First-principles data

According to r2SCAN, an In atom (bonded to 5 O and 1 H; to 6 O without the defect; 2.22 Å from the defect) at an O vacancy holding two H (charge +2; as one H on metal and a hydroxyl; the missing O was bonded to 4 In; nearest metals In at 2.2 Å, In at 2.2 Å, In at 2.2 Å, In at 2.7 Å and In at 3.8 Å) in a-InGaO (In:Ga = 3:1) (remark: not checked against measurements; a learned potential made the glass; without the cell's charged background, about 0.2 eV higher per unit of positive charge; with the core hole its sign may differ) has an In 1s BE shift (initial state only) vs. mean In BE of the defect-free film of 0.54 eV and a change in the atom's initial-state In 1s binding energy on introducing the defect of 0.45 eV.
According to harmonic transition-state theory on rev-vdW-DF2, the reaction Ru(acac)(CO)* → Ru(acac)* + CO* on Al/Ru-terminated RuAl(110) (acac: acetylacetonate) (remark: this method missed its lab check on barriers) has a decadic logarithm of the forward rate coefficient in s⁻¹ at 200 °C of 7.9, a decadic logarithm of the forward rate coefficient in s⁻¹ at 300 °C of 8.9, a decadic logarithm of the forward rate coefficient in s⁻¹ at 400 °C of 9.6 and a log10 k_b (s⁻¹ per site, unit coverages) at 300 °C of 7.2.
At the DD-RSH-CAM level, In(Al) in rhombohedral lanthanum aluminium oxide [R-3c] shows an emission FWHM at 300 K for electron capture in charge state +1 of 0.75 eV.
According to r2SCAN, the W_Ni substitutional defect at the (101) twin boundary of MnP-type NiSi (1.98 solute atoms per nm²) (remark: a lower structure may exist) has a minimum W-Si internuclear distance of 2.47 Å, a minimum W-Ni internuclear distance of 2.62 Å, a q_Bader(W solute) of 0.24 e and an increase in normal expansion over the pure, solute-free grain boundary of -0.01 Å.
According to r2SCAN ΔSCF on r2SCAN+rVV10 geometries, an O atom (in C4H13N2O3Si; bonded to 2 O) of the adsorbed product of the step O-SiH(NMe2)2* + O3 → O-Si(NMe2)2(OOOH)* (earlier: SiH(NMe2)3 binds at O-H and loses NMe2 as HNMe2) on α-cristobalite SiO2(101) with 4.9 single silanols per nm² (coverage 0.61 per nm²) (remark: its lab check passed, but had no case like this; the product may have lower forms; less sure, as electrons probably drifted into a level that the hole pulls down) has an O 1s BE (vs. E_vac of the adsorbate-free surface, one-point calibration to experiment) of 540.63 eV, a binding energy offset of the oxygen 1s photoemission peak from the substrate's own peak of 2.65 eV and an O 1s final-state shift vs. the substrate line of -0.67 eV.
At the r2SCAN level, an O atom (of a hydroxyl; neighbours In at 2.08 Å (which has 5 O), In at 2.10 Å (5 O); H at 0.997 Å; 1.0 Å from the defect) at interstitial H (charge +1; as a hydroxyl; nearest metals Zn at 2.5 Å, In at 2.6 Å, In at 2.7 Å, In at 3.1 Å and Zn at 3.1 Å) in amorphous In-Zn oxide (In:Zn = 2:1) (remark: such values missed their lab check; a learned potential made the glass; includes a lasting rearrangement of the glass; the sign means little, as η is near 1) shows a C_Q(¹⁷O) of 5.52 MHz and an asymmetry η_Q of the quadrupole coupling tensor of 0.85.
At the r2SCAN level, an O atom (bonded to 1 Ga and 2 Zn; 3.41 Å from the defect) at interstitial H (charge +1; as a hydroxyl; nearest metals Zn at 2.4 Å, Zn at 2.4 Å, Zn at 2.7 Å, In at 2.8 Å and Ga at 2.9 Å) in InGaZnO4 in a low-density amorphous state at 5.24 g/cm³ (remark: such values missed their lab check; a learned potential made the glass; includes a lasting rearrangement of the glass; the sign means little, as η is near 1) shows a C_Q(¹⁷O) of -4.04 MHz and an asymmetry η_Q of the quadrupole coupling tensor of 0.94.
According to RPBE//r2SCAN+rVV10, the reaction CH3* + H* → CH2* + H2(g) (elimination from an adsorbed fragment; the group's H leaves with the other site's H) at two bonded surface atoms (Si-CH3 and C-H) on (11-20)-oriented 4H-SiC with an otherwise H-saturated surface (1.07 nm² cell) (remark: not checked against measurements) has an energy of reaction to the separated products at the best site found of 2.99 eV.